Simulation summary

Q: What does r2SCAN-D4/SMD//B3LYP-D4 with 12 explicit outer waters give for the formation of [TiO(C<sub>2</sub>H<sub>3</sub>O<sub>2</sub>)<sub>2</sub>(OH)<sub>2</sub>]²⁻ and 2 H<sub>2</sub>O from [TiO(C<sub>2</sub>H<sub>3</sub>O<sub>2</sub>)(OH)<sub>3</sub>(H<sub>2</sub>O)]²⁻ and C<sub>2</sub>H<sub>4</sub>O<sub>2</sub> in aqueous solution (ligand, in any protonation state: acetate) (remark: not checked against measurements, and ωB97M-V/SMD's mean absolute error on binding constants is 2.5 log units)?
A: The log10 of the equilibrium constant at 25 °C is 2.7.

Q: What does PBE0-D3(BJ)/SMD//B3LYP-D4 with 12 explicit outer waters give for the complexation of aqueous Hf(OH)<sub>4</sub>(H<sub>2</sub>O)<sub>2</sub> by C<sub>3</sub>H<sub>7</sub>NO<sub>3</sub> to form Hf(C<sub>3</sub>H<sub>6</sub>NO<sub>3</sub>)(OH)<sub>3</sub>(H<sub>2</sub>O) plus 2 H<sub>2</sub>O (ligand, in any protonation state: L-serinate) (remark: not checked against measurements, and ωB97M-V/SMD's mean absolute error on binding constants is 2.5 log units)?
A: The log10 of the equilibrium constant at 25 °C is 5.7.

Task: estimate the ωB97M-V/SMD//B3LYP-D4 with no outer waters result for the aqueous equilibrium [WO4]²⁻ + C6H5NO2 ⇌ [WO3(C6H4NO2)(OH)]²⁻ (ligand, in any protonation state: picolinate) (remark: not checked against measurements, and ωB97M-V/SMD's mean absolute error on binding constants is 9.3 log units).
Answer: log10 of the equilibrium constant at 25 °C 1.4 and standard Gibbs energy of reaction at 25 °C -8.1 kJ/mol

Task: estimate the ωB97M-V/C-PCM//B3LYP-D4 with no outer waters result for the aqueous ligand substitution [NbO(C<sub>3</sub>H<sub>2</sub>O<sub>4</sub>)(OH)(H<sub>2</sub>O)<sub>2</sub>] + C<sub>3</sub>H<sub>4</sub>O<sub>4</sub> → [NbO(C<sub>3</sub>H<sub>2</sub>O<sub>4</sub>)(C<sub>3</sub>H<sub>3</sub>O<sub>4</sub>)(H<sub>2</sub>O)<sub>2</sub>] + H<sub>2</sub>O (ligand, in any protonation state: malonate) (remark: not checked against measurements, and ωB97M-V/SMD's mean absolute error on binding constants is 9.3 log units).
Answer: log10 of the equilibrium constant at 25 °C 1.9

Q: What does ωB97M-V/C-PCM//B3LYP-D4 with no outer waters give for the complexation of aqueous Mo(OH)<sub>4</sub>(H<sub>2</sub>O)<sub>2</sub> by C<sub>4</sub>H<sub>6</sub>O<sub>6</sub> to form Mo(C<sub>4</sub>H<sub>3</sub>O<sub>6</sub>)(OH)(H<sub>2</sub>O)<sub>2</sub> plus 3 H<sub>2</sub>O (ligand, in any protonation state: L-tartrate) (remark: not checked against measurements, and ωB97M-V/SMD's mean absolute error on binding constants is 9.3 log units)?
A: The log10 of the equilibrium constant at 25 °C is 10.5.

Task: estimate the ωB97M-V/C-PCM//B3LYP-D4 with no outer waters result for the aqueous equilibrium [Sb(OH)6]⁻ + H3PO4 ⇌ [Sb(H2PO4)(OH)5]⁻ + H2O (ligand, in any protonation state: phosphate) (remark: not checked against measurements, and ωB97M-V/SMD's mean absolute error on binding constants is 9.3 log units).
Answer: log10 of the equilibrium constant at 25 °C 8.8

Task: estimate the LC-ωPBE-D3(BJ)/SMD//B3LYP-D4 with no outer waters result for the aqueous reaction [Ge(OH)<sub>5</sub>]⁻ + C<sub>4</sub>H<sub>6</sub>O<sub>5</sub> → [Ge(C<sub>4</sub>H<sub>4</sub>O<sub>5</sub>)(OH)<sub>3</sub>]⁻ + 2 H<sub>2</sub>O (ligand, in any protonation state: L-malate) (remark: not checked against measurements, and ωB97M-V/SMD's mean absolute error on binding constants is 9.3 log units).
Answer: log10 of the equilibrium constant at 25 °C 13.0

Q: What does LC-ωPBE-D3(BJ)/SMD//B3LYP-D4 with no outer waters give for the formation of [WO<sub>2</sub>(C<sub>2</sub>H<sub>4</sub>O<sub>2</sub>)(OH)(H<sub>2</sub>O)]⁻ from [WO<sub>3</sub>(OH)]⁻ and C<sub>2</sub>H<sub>6</sub>O<sub>2</sub> in water (ligand, in any protonation state: ethylene glycol) (remark: not checked against measurements, and ωB97M-V/SMD's mean absolute error on binding constants is 9.3 log units)?
A: The log10 of the equilibrium constant at 25 °C is -1.1.

Task: estimate the ωB97M-V/SMD//B3LYP-D4 with 12 explicit outer waters result for the aqueous equilibrium [Ge(OH)6]²⁻ + C4H6O5 ⇌ [Ge(C4H3O5)(OH)3]²⁻ + 3 H2O (ligand, in any protonation state: L-malate) (remark: not checked against measurements, and ωB97M-V/SMD's mean absolute error on binding constants is 2.5 log units).
Answer: log10 of the equilibrium constant at 25 °C 15.5 and standard Gibbs energy of reaction at 25 °C -88.4 kJ/mol

Q: What does ωB97M-V/C-PCM//B3LYP-D4 with no outer waters give for the aqueous ligand substitution [TeO(OH)<sub>2</sub>(H<sub>2</sub>O)] + C<sub>2</sub>H<sub>5</sub>NO<sub>2</sub> → [TeO(C<sub>2</sub>H<sub>5</sub>NO<sub>2</sub>)(OH)<sub>2</sub>] + H<sub>2</sub>O (ligand, in any protonation state: glycinate) (remark: not checked against measurements, and ωB97M-V/SMD's mean absolute error on binding constants is 9.3 log units)?
A: The log10 of the equilibrium constant at 25 °C is 4.6.

Task: estimate the r2SCAN-D4/SMD//B3LYP-D4 with 12 explicit outer waters result for the aqueous equilibrium [Ge(C6H4O2)(OH)3]⁻ + C6H6O2 ⇌ [Ge(C6H4O2)2(OH)(H2O)]⁻ + H2O (ligand, in any protonation state: catecholate) (remark: not checked against measurements, and ωB97M-V/SMD's mean absolute error on binding constants is 2.5 log units).
Answer: log10 of the equilibrium constant at 25 °C 7.6

Task: estimate the ωB97M-V/SMD//B3LYP-D4 with 12 explicit outer waters result for the aqueous ligand substitution [Sb(OH)<sub>6</sub>]⁻ + C<sub>2</sub>H<sub>4</sub>O<sub>2</sub> → [Sb(C<sub>2</sub>H<sub>3</sub>O<sub>2</sub>)(OH)<sub>5</sub>]⁻ + H<sub>2</sub>O (ligand, in any protonation state: acetate) (remark: not checked against measurements, and ωB97M-V/SMD's mean absolute error on binding constants is 2.5 log units).
Answer: log10 of the equilibrium constant at 25 °C 2.2 and standard Gibbs energy of reaction at 25 °C -12.6 kJ/mol

Task: estimate the PBE0-D3(BJ)/SMD//B3LYP-D4 with 12 explicit outer waters result for the aqueous equilibrium [Ru(OH)4(H2O)2] + C4H6O6 ⇌ [Ru(C4H3O6)(OH)(H2O)2] + 3 H2O (ligand, in any protonation state: L-tartrate) (remark: not checked against measurements, and ωB97M-V/SMD's mean absolute error on binding constants is 2.5 log units).
Answer: log10 of the equilibrium constant at 25 °C 9.0

Q: What does ωB97M-V/SMD//B3LYP-D4 with no outer waters give for the aqueous equilibrium [CrO2(OH)2] + C2H4O2 ⇌ [CrO3(C2H4O2)] + H2O (ligand, in any protonation state: acetate) (remark: not checked against measurements, and ωB97M-V/SMD's mean absolute error on binding constants is 9.3 log units)?
A: The log10 of the equilibrium constant at 25 °C is -3.8 and the standard Gibbs energy of reaction at 25 °C is 21.7 kJ/mol.